First-principles data

According to RPA@r2SCAN, Zr2BN (Cmcm) has an E_f of -1.32 eV atom⁻¹.

At the AM05 level, PdTe5 (Cmmm) (remark: doubtful) shows a density of states within about 0.2 eV of the Fermi energy of 0.365 states/eV per atom.

According to GGA-PBEsol, In2Pb (Fm-3m) has a volume of 31.4 Å³ per atom.

According to GGA-PBEsol, Zn3PrBi2 (P-3m1) (+2.4% (0001) biaxial strain) has an a-axis lattice constant of 5.034 angstrom, a lattice parameter c of 6.325 angstrom, a crystallographic density Dx of 9.033 g cm⁻³, an average distance from each atom to its closest neighbor of 2.996 angstrom, a minimum first-shell coordination distance d_min of Zn of 2.913 angstrom and a distance from Zn to its farthest first-shell neighbor of 3.405 angstrom.

At the HSE level, Sc6PSb5 (C2/m) (remark: doubtful: it includes the strain energy of another functional's geometry) shows an E_f of -1.19 eV atom⁻¹.

At the r²SCAN level, CaAuZn2Ga (I4mm) shows a bulk modulus B of 73 GPa.

According to r²SCAN, NbInF3 (Pm-3m) has a volume of 15.8 Å³ per atom.

At the HSE level, LiS8 (Cm) (P = 1.5 GPa) shows a theoretical band gap of 0.00 eV.

At the r²SCAN level, Ta8Nb2Pt (C2/m) shows a volume of 17.7 Å³ per atom.

At the r²SCAN level, Y2TiMoCSi2 (P1) shows an E_f of -0.73 eV atom⁻¹.

According to GGA-PBEsol, MgCdZn2O4 (Pm) has a hole effective mass mh* harmonically averaged over directions of 0.515 m0, a G_Hill of 33.38 GPa, a Young's modulus E in the Hill approximation of 91.98 GPa, an isotropic Poisson ratio (VRH) of 0.378 and a longitudinal acoustic velocity (polycrystalline average) of 5.635 km/s.

According to MACE-MPA-0 (machine-learned potential), Mo3Ir2Cu3 (R32) has a volume of 14.3 Å³ per atom.

At the B3PW91 level, CdInSbS (R3m) shows a volume of 30.6 Å³ per atom.

At the GGA-PBEsol level, Zr3Se (Cmcm) (under uniaxial strain of +3% in the [010] direction) shows a volume of 20.3 Å³ per atom.

At the vdW-DF level, La3Zn2Sn2 (Immm) shows a theoretical band gap of 0.00 eV.

At the HSE level, Ru6CoSi7 (P4/mmm) shows a wavenumber of the lowest-lying optical phonon at the Brillouin zone centre (negative if imaginary) of 45.06 1/cm.

According to HSE06+D3, C3I3N3 (R-3c) (P = 1.5 GPa) has an a-axis lattice constant of 7.747 angstrom, a lattice parameter c of 21.38 angstrom, a crystallographic density Dx of 4.113 g cm⁻³, an average distance from each atom to its closest neighbor of 1.576 angstrom, a minimum first-shell coordination distance d_min of C of 1.328 angstrom and a distance from C to its farthest first-shell neighbor of 1.328 angstrom.

According to HSE, ZrTeSe (P1) (ordering with P1 symmetry, 54% of pairs unlike) has a theoretical band gap of 0.00 eV.

According to r²SCAN, KClF6 (R-3m) (+0.8% (11-20) biaxial strain) (remark: doubtful: two programs disagree under PBEsol) has an electron band mass of 1.79 m0.

According to PBEsol+U, LaCo2Ge2 (I4/mmm) has a density of states within about 0.2 eV of the Fermi energy of 0.888 states/eV per atom.

At the GGA-PBEsol level, Sc3C2Ge (P63/mmc) (-1.5% (11-20) biaxial strain) shows a volume of 14.9 Å³ per atom.

At the GGA-PBEsol level, In2AlBP4 (Amm2) shows a median optical transition energy E_med of 3.996 eV.

According to HSE06+D3, GaAlSe2 (P-6m2) (-3% biaxial strain in the (0001) plane, other dimensions held) has a threshold energy for strong absorption (10 per micrometer) of 3.574 eV, a reflectance R at λ = 589 nm of 20.94 %, an optical constant n at 589 nm of 2.687, an Im(ñ) at 589 nm of 0.000, an optical constant n at 193 nm of 2.611 and an Im(ñ) at 193 nm of 2.230.

According to GGA-PBEsol, titanium monoxide (TiO) (P-62m) (+1.5% (0001) biaxial strain, out-of-plane dimension fixed) has a strain energy of 7.654 meV/atom and a mean in-plane stress (negative in compression) of 7.831 GPa.

According to PET-OMat-S (machine-learned potential), Pd6In2SnSb (P-6m2) has a G_Hill of 20.20 GPa, a Young's modulus E in the Hill approximation of 57.12 GPa, an elastic stiffness coefficient c11 of 146.4 GPa, an elastic stiffness coefficient c12 of 124.7 GPa, an elastic stiffness coefficient c13 of 71.27 GPa and an elastic stiffness coefficient c33 of 172.0 GPa.

According to LDA, Ti2Al2C3 (C2/m) has a theoretical band gap of 0.00 eV.

At the LDA level, Mn2PdNiSb2 (R3m) (-1% biaxial strain in the (0001) plane) shows a density of states within about 0.2 eV of the Fermi energy of 0.249 states/eV per atom, a spin polarization around the Fermi energy of 89.41 % and a highest spin magnetic moment among all atomic sites of 3.908 μB.

At the GGA-PBEsol level, Ba2Ca2LiZn (Amm2) shows a volume of 37.9 Å³ per atom.

According to r2SCAN0, YCuF6 (R-3m) has a highest spin magnetic moment among all atomic sites of 1.278 μB.

At the PET-OMat-S (machine-learned potential) level, FeGaAl (I4mm) shows a G_Hill of 72.30 GPa, a Young's modulus E in the Hill approximation of 182.5 GPa, an elastic stiffness coefficient c11 of 168.9 GPa, an elastic stiffness coefficient c12 of 102.9 GPa, an elastic stiffness coefficient c13 of 103.1 GPa and an elastic stiffness coefficient c33 of 197.0 GPa.

At the LDA level, Ag2Ga2STe3 (P1) (ordering with P1 symmetry, 67% of pairs unlike) (remark: doubtful: it includes the strain energy of another functional's geometry) shows an E − E(C2 ordering) of -0.068 meV/atom.

According to r²SCAN, Ag12Sn2BiAs (I4/mmm) has a theoretical band gap of 0.00 eV.